First-principles data

cubic Ag in No. 225, edge dislocation with Burgers vector 1/2⟨110⟩, Burgers vector 1/2⟨110⟩, line along ⟨112⟩, glide plane (111), dipole array with cores 25 Å apart / PBEsol (remark: not checked against measurements) / line energy of the dislocation, sum of core energy and elastic strain energy: 0.463 eV/Å / prelogarithmic energy factor: 0.230 eV/Å / dislocation formation volume per unit length: 3.5 Å³/Å
BAs in F-43m, 30° Shockley partial, Burgers vector 1/6⟨112⟩, line along ⟨110⟩, glide plane (111), core structure: shuffle set, without the glide set's core column, dipole array with cores 16 Å apart / HSE06 on r2SCAN geometries (remark: not checked against measurements) / average line energy of the As- and B-terminated dislocation cores, sum of core, elastic strain and fault terms: 1.382 eV/Å
cubic GaAs in No. 216, intrinsic Frank partial, Burgers vector 1/3⟨111⟩, line along ⟨110⟩, fault plane (111), core structure: 5/7 ring, with every atom fourfold, dipole array with cores 17 Å apart / HSE06 on r2SCAN geometries (remark: not checked against measurements; the cell has little or no gap, so it may not be converged) / average line energy of the As- and Ga-terminated dislocation cores, sum of core, elastic strain and fault terms: 1.112 eV/Å
cubic W in No. 229, pure edge ⟨100⟩ dislocation, Burgers vector ⟨100⟩, line along ⟨011⟩, glide plane (011), dipole array with cores 20 Å apart / r2SCAN on PBEsol geometries (remark: not checked against measurements) / line energy of the dislocation, sum of core energy and elastic strain energy: 3.134 eV/Å
AlAs in F-43m, perfect 60° dislocation, Burgers vector 1/2⟨110⟩, line along ⟨110⟩, glide plane (111), core structure: glide set, with a 5/7 ring and a single period, dipole array with cores 20 Å apart / HSE06 on r2SCAN geometries (remark: not checked against measurements) / average dislocation energy per unit length for the aluminum and arsenic cores, core and elastic terms included: 1.023 eV/Å
cubic Si in No. 227, 90° Shockley partial dislocation, Burgers vector 1/6⟨112⟩, line along ⟨110⟩, glide plane (111), core structure: glide set, with the double-period reconstruction, dipole array with cores 19 Å apart / dielectric-dependent r2SCAN hybrid on r2SCAN geometries (remark: not checked against measurements) / E_core + Eel + ESF per unit length of dislocation: 0.554 eV/Å
cubic ZnSe in No. 216, intrinsic Frank partial, Burgers vector 1/3⟨111⟩, line along ⟨110⟩, fault plane (111), lowest core structure found, dipole array with cores 17 Å apart / dielectric-dependent r2SCAN hybrid on r2SCAN geometries (remark: not checked against measurements; a split core, whose energy depends on the cell) / average line energy of the Se- and Zn-terminated dislocation cores, sum of core, elastic strain and fault terms: 0.876 eV/Å
cubic Ge in No. 227, undissociated screw dislocation, Burgers vector 1/2⟨110⟩, line along ⟨110⟩, core structure: shuffle set, in the middle of a six-membered ring, dipole array with cores 19 Å apart / HSE06 on r2SCAN geometries (remark: not checked against measurements; the cell has little or no gap, so it may not be converged) / line energy of the dislocation, sum of core energy and elastic strain energy: 0.959 eV/Å
cubic C in No. 227, undissociated screw dislocation, Burgers vector 1/2⟨110⟩, line along ⟨110⟩, core structure: glide set, reconstructed with a double period, dipole array with cores 12 Å apart / HSE06 on r2SCAN geometries (remark: not checked against measurements) / line energy of the dislocation, sum of core energy and elastic strain energy: 3.419 eV/Å
cubic Fe in No. 229, 1/2⟨111⟩ pure screw dislocation, Burgers vector 1/2⟨111⟩, line along ⟨111⟩, dipole array with cores 22 Å apart / r2SCAN on RPBE geometries (remark: not checked against measurements) / line energy of the dislocation, sum of core energy and elastic strain energy: 0.421 eV/Å
cubic BN in No. 216, 30° Shockley partial dislocation, Burgers vector 1/6⟨112⟩, line along ⟨110⟩, glide plane (111), core structure: shuffle set, without the glide set's core column, dipole array with cores 12 Å apart / dielectric-dependent r2SCAN hybrid on r2SCAN geometries (remark: not checked against measurements) / average line energy of the B- and N-terminated dislocation cores, sum of core, elastic strain and fault terms: 2.571 eV/Å
hexagonal InN in No. 186, 90° Shockley partial on (0001), Burgers vector 1/3⟨1-100⟩, line along ⟨11-20⟩, glide plane (0001), core structure: glide set, with the double-period reconstruction, dipole array with cores 17 Å apart / r2SCAN (remark: not checked against measurements; the cell has little or no gap, so it may not be converged) / average line energy of the In- and N-terminated dislocation cores, sum of core, elastic strain and fault terms: 0.888 eV/Å
Ir in Fm-3m, 1/2⟨110⟩ 60° dislocation, Burgers vector 1/2⟨110⟩, line along ⟨110⟩, glide plane (111), dipole array with cores 24 Å apart / r2SCAN on PBEsol geometries (remark: not checked against measurements) / line energy of the dislocation, sum of core energy and elastic strain energy: 2.098 eV/Å
InP in F-43m, Frank partial of vacancy type, Burgers vector 1/3⟨111⟩, line along ⟨110⟩, fault plane (111), lowest core structure found, dipole array with cores 18 Å apart / HSE06 on r2SCAN geometries (remark: not checked against measurements; a split core, whose energy depends on the cell) / average line energy of the In- and P-terminated dislocation cores, sum of core, elastic strain and fault terms: 0.789 eV/Å
cubic ZnS in No. 216, 1/2⟨110⟩{001} edge dislocation, Burgers vector 1/2⟨110⟩, line along ⟨110⟩, glide plane (001), lowest core structure found, dipole array with cores 19 Å apart / r2SCAN (remark: not checked against measurements; the crystal between the cell's cores is strongly sheared) / average dislocation energy per unit length for the sulfur and zinc cores, core and elastic terms included: 1.174 eV/Å / prelogarithmic energy factor: 0.406 eV/Å / mean dislocation formation volume per unit length for the S and Zn cores: 3.4 Å³/Å
AlP in F-43m, perfect 60° dislocation, Burgers vector 1/2⟨110⟩, line along ⟨110⟩, glide plane (111), core structure: shuffle set, with a fivefold column, dipole array with cores 18 Å apart / dielectric-dependent r2SCAN hybrid on r2SCAN geometries (remark: not checked against measurements) / average dislocation energy per unit length for the aluminum and phosphorus cores, core and elastic terms included: 1.327 eV/Å
cubic InAs in No. 216, undissociated 60° dislocation, Burgers vector 1/2⟨110⟩, line along ⟨110⟩, glide plane (111), core structure: glide set, with a 5/7 ring and a single period, dipole array with cores 21 Å apart / LAK on r2SCAN geometries (remark: not checked against measurements; the cell has little or no gap, so it may not be converged) / average dislocation energy per unit length for the arsenic and indium cores, core and elastic terms included: 0.768 eV/Å
cubic Ta in No. 229, pure edge ⟨100⟩ dislocation, Burgers vector ⟨100⟩, line along ⟨011⟩, glide plane (011), dipole array with cores 23 Å apart / r2SCAN on PBEsol geometries (remark: not checked against measurements) / line energy of the dislocation, sum of core energy and elastic strain energy: 1.505 eV/Å
Al in Fm-3m, Lomer edge dislocation, Burgers vector 1/2⟨110⟩, line along ⟨110⟩, glide plane (001), core structure: spread on (001), dipole array with cores 42 Å apart / PBEsol (remark: not checked against measurements) / line energy of the dislocation, sum of core energy and elastic strain energy: 0.800 eV/Å / dislocation formation volume per unit length: 11.5 Å³/Å
hexagonal Ru in No. 194, basal edge dislocation with b = 1/3⟨11-20⟩, Burgers vector 1/3⟨11-20⟩, line along ⟨1-100⟩, glide plane (0001), dipole array with cores 23 Å apart / PBEsol (remark: not checked against measurements) / line energy of the dislocation, sum of core energy and elastic strain energy: 2.153 eV/Å / prelogarithmic energy factor: 1.017 eV/Å / dislocation formation volume per unit length: 3.0 Å³/Å
hexagonal AlN in No. 186, threading edge dislocation (TED), Burgers vector 1/3⟨11-20⟩, line along [0001], glide plane (1-100), core structure: open 10 ring, dipole array with cores 18 Å apart / r2SCAN (remark: not checked against measurements) / line energy of the dislocation, sum of core energy and elastic strain energy: 2.814 eV/Å / prelogarithmic energy factor: 0.867 eV/Å / dislocation formation volume per unit length: 4.0 Å³/Å
hexagonal SiC in No. 186, 30° Shockley partial on (0001), 4H polytype, Burgers vector 1/3⟨1-100⟩, line along ⟨11-20⟩, glide plane (0001), core structure: glide set, with its core atoms paired along the line, dipole array with cores 17 Å apart / HSE06 on r2SCAN geometries (remark: not checked against measurements) / average line energy of the C- and Si-terminated dislocation cores, sum of core, elastic strain and fault terms: 1.008 eV/Å
Cu in Fm-3m, 1/2⟨110⟩ edge dislocation, Burgers vector 1/2⟨110⟩, line along ⟨112⟩, glide plane (111), dipole array with cores 22 Å apart / PBEsol (remark: not checked against measurements) / line energy of the dislocation, sum of core energy and elastic strain energy: 0.592 eV/Å / prelogarithmic energy factor: 0.294 eV/Å / dislocation formation volume per unit length: 2.5 Å³/Å
cubic BP in No. 216, interstitial Frank partial, Burgers vector 1/3⟨111⟩, line along ⟨110⟩, fault plane (111), lowest core structure found, dipole array with cores 16 Å apart / HSE06 on r2SCAN geometries (remark: not checked against measurements; the cell has little or no gap, so it may not be converged) / average line energy of the B- and P-terminated dislocation cores, sum of core, elastic strain and fault terms: 2.260 eV/Å
hexagonal GaN in No. 186, threading edge dislocation (TED), Burgers vector 1/3⟨11-20⟩, line along [0001], glide plane (1-100), core structure: 5/7 ring, dipole array with cores 17 Å apart / HSE06 on r2SCAN geometries (remark: not checked against measurements) / line energy of the dislocation, sum of core energy and elastic strain energy: 2.322 eV/Å
cubic CdTe in No. 216, 1/2⟨110⟩{001} edge dislocation, Burgers vector 1/2⟨110⟩, line along ⟨110⟩, glide plane (001), lowest core structure found, dipole array with cores 23 Å apart / dielectric-dependent r2SCAN hybrid on r2SCAN geometries (remark: not checked against measurements; the cell has little or no gap, so it may not be converged; the crystal between the cell's cores is strongly sheared) / average dislocation energy per unit length for the cadmium and tellurium cores, core and elastic terms included: 0.716 eV/Å
hexagonal ZnO in No. 186, 30° Shockley partial on (0001), Burgers vector 1/3⟨1-100⟩, line along ⟨11-20⟩, glide plane (0001), core structure: glide set, unreconstructed, dipole array with cores 15 Å apart / dielectric-dependent r2SCAN hybrid on r2SCAN geometries (remark: not checked against measurements) / average line energy of the O- and Zn-terminated dislocation cores, sum of core, elastic strain and fault terms: 0.458 eV/Å
cubic GaSb in No. 216, 90° Shockley partial dislocation, Burgers vector 1/6⟨112⟩, line along ⟨110⟩, glide plane (111), core structure: glide set, with the single-period reconstruction, dipole array with cores 21 Å apart / HSE06 on r2SCAN geometries (remark: not checked against measurements; the cell has little or no gap, so it may not be converged; an electronic state is unsure) / average line energy of the Ga- and Sb-terminated dislocation cores, sum of core, elastic strain and fault terms: 0.474 eV/Å